DFT results

Formula & Symmetry & Case & Method & Remark & Result \\
\hline
α-Al2O3 & R-3c & Si on Al's site next to a vacancy of Al, charge 0, spin 1, about C1 symmetry, nucleus: O with 3 Al at 1.77 to 1.85 Å, 3.11 Å from the atom with the most spin & HSE06 & - & ¹⁷O hyperfine coupling (A$_{xx}$ + A$_{yy}$ + A$_{zz}$)/3 -5.72 MHz; axial component of the ¹⁷O hyperfine tensor, (A∥ − A$_{iso}$)/2 -4.58 MHz; spin density integrated over the atom's Voronoi cell 0.054 electrons; s contribution to the site's PAW-sphere spin magnetisation 0.002 electrons; atomic p spin population ρ$_{p}$ (PAW sphere) 0.048 electrons \\
w-AlN with mutually compensating cation and nitrogen vacancies (2.08% and 2.08% of the respective sublattices) & - & stress-free, Al47N47 cell, uniform polarization reversal through the layered hexagonal structure & PBEsol & not checked against measurements & ΔE$_{sw}$ (switching barrier) 145.7 meV per formula unit; relative energy of the reversed state (initial state = 0, dopants not redistributed) -0.1 meV per formula unit \\